First-principles data

* Si(100)-(2×1), with one H on each dimer atom, band of the skeletal bend at C bonded to three C and N (mixed with the rock of CH3 bonded to C; skeletal bend at Mo bonded to three N and Si; the higher in wavenumber of 2 such; one mode per cell) at the reacting site after the step Si-H* + Mo(NtBu)2(NMe2)2 → Si-Mo(NtBu)2(NMe2)* + HNMe2, 1.2 nm² cell: rev-vdW-DF2 (remark: the product may have lower forms) harmonic wavenumber 453 cm-1
* (101)-oriented alpha-cristobalite SiO2 with 4.9 Q3 Si-OH surface sites per nm², band of the B-O stretch of O bonded to B and Si (mixed with the symmetric B-O stretch of OH bonded to B; one mode per cell) at the reacting site before the step B-O-H* + HfCl4 → B-O-HfCl3* + HCl (earlier: BCl3 binds at O-H and loses Cl as HCl, then H2O replaces the grafted group's Cl with OH, releasing HCl (twice)), supercell cross-section 1.6 nm²: rev-vdW-DF2 (remark: such values missed their lab check in r2SCAN+rVV10) harmonic wavenumber 1398 cm-1
* β-Si3N4(0001) with 6.0 NH2 and 6.0 NH per nm², band of the symmetric N-H stretch of NH2 bonded to Si (one mode per cell) at the reacting site after the step N-H* + HfI4 → N-HfI3* + HI, 1.5 nm² cell: r2SCAN+rVV10 (remark: such values missed their lab check in r2SCAN+rVV10; the product may have lower forms) harmonic wavenumber 3498 cm-1, anharmonic wavenumber (Morse estimate) 3341 cm-1, harmonic wavenumber with D in place of H 2530 cm-1
* hydroxylated monoclinic HfO2(-111), with 2.3 terminal OH and 2.3 bridging OH per nm², band of the O-H stretch of OH bonded to Hf and Zr (one mode per cell) at the reacting site after the step O-H* + ZrCl4 → O-ZrCl3* + HCl, 1.3 nm² cell: rev-vdW-DF2 (remark: such values missed their lab check in r2SCAN+rVV10; the product may have lower forms) harmonic wavenumber 3647 cm-1
* Mo(110)-(2×1)-O surface, 0.5 ML O in threefold hollows, band of the in-plane vibration of H bonded to three Mo (mixed with the up-and-down vibration of H bonded to three Mo; the higher in wavenumber of 2 such; 2 modes per cell) at the reacting site after the step H2 → H* + H* (H2 dissociates at a bond to H), supercell cross-section 1.1 nm²: GGA-PBEsol (remark: such values missed their lab check in r2SCAN+rVV10; the product may have lower forms) harmonic wavenumber (intensity-weighted mean) 850 cm-1
* hafnium(IV) silicate [I4_1/amd, no. 141], O vacancy adjacent to a N-on-O substitution, charge +3, C1 symmetry, local vibrational mode: the 2nd highest of 2, in a phonon gap: HSE06 at r2SCAN's lattice (remark: its lab check passed, but had no case like this) harmonic wavenumber 769 cm-1
* a-InGaZnO4 with 6.9 surface OH sites per nm², band of the bend of OH bonded to In and Zn (mixed with the Ga-O stretch of O bonded to Ga and Si; the lower in wavenumber of 2 such; one mode per cell) at the reacting site after the step O-H* + O-SiH2(NEt2)* → (O)2SiH2* + HNEt2 (earlier: SiH2(NEt2)2 binds at O-H and loses NEt2 as HNEt2), supercell cross-section 1.2 nm²: GGA-PBEsol (remark: such values missed their lab check in r2SCAN+rVV10; one small patch, and a learned potential made the glass; the product may have lower forms; less sure, as it couples to atoms that were held) harmonic wavenumber 616 cm-1
* hydroxylated wurtzite ZnO(0001), with 5.6 bridging OH per nm², band of the Zn-O stretch of O bonded to Mo and Zn (2 modes per cell) at the reacting site after the step O-H* + MoO2Cl2 → O-MoO2Cl* + HCl, 1.1 nm² cell: r2SCAN+rVV10 (remark: such values missed their lab check in r2SCAN+rVV10; the slab has an unscreened polarization field; the product may have lower forms) harmonic wavenumber (intensity-weighted mean) 424 cm-1, harmonic wavenumber with D in place of H 424 cm-1
* zinc-blende GaAs [F-43m], O on As's site next to a vacancy of Ga, charge -2, C3v symmetry, local vibrational mode: the only one, 2-fold degenerate: PBEsol at r2SCAN's lattice (remark: the cell may be too small) harmonic wavenumber (64-site cell, one k-point) 388 cm-1
* α-Al2O3(0001) (hydroxylated, bridging OH: 15.3 nm⁻²), gain peak (mostly the C-O stretch of CO bonded to Ru) in the infrared difference spectrum (after less before, reacting groups only, field normal to the surface, 20 cm-1 line width) of the step Ru(chd)(CO)3 → Ru(chd)(CO)2* + CO (chd = 1,3-cyclohexadiene), supercell cross-section 1.4 nm²: r2SCAN+rVV10 (remark: such values missed their lab check in r2SCAN+rVV10; the product may have lower forms) harmonic wavenumber 1966 cm-1
* Ru(0001), with a quarter layer of O in hcp hollows (2×2), band of the symmetric Ru-C stretch of CH bonded to two C and Ru (one mode per cell) at the reacting site after the step RuCp2 → C10H9Ru* + H* (RuCp2 dissociates at a C-H bond of a ring), 1.0 nm² cell: GGA-PBEsol (remark: such values missed their lab check in r2SCAN+rVV10; the product may have lower forms) harmonic wavenumber 350 cm-1
* pristine AlN(10-10), band of the C-H stretch of CH3 bonded to N (the 4th highest in wavenumber of 6 such; 2 modes per cell) at the reacting site after the step Hf(NMe2)4 → Hf(NMe2)3* + NMe2*, supercell cross-section 0.9 nm²: GGA-PBEsol (remark: the product may have lower forms) harmonic wavenumber (intensity-weighted mean) 2929 cm-1